Computed values

trivanadium tetrasulfide (110) surface (C2/m, #12), 9.2 Å thin film by PBEsol+DMFT (remark: not the ground state) => calculated energy gap 0.00 eV
ScZr₂N₃, (101̄0) thin film, ≈11-Å-thick layer, film plane {211} in the underlying cubic frame by DFT-LDA => calculated energy gap 0.00 eV
MgPtIn (F4̄3m, #216) by GGA-PBEsol => calculated energy gap 0.00 eV
Hf₂FeCu (110) surface (P4/mmm, #123), 6.6 Å thin film by HSE => calculated energy gap 0.00 eV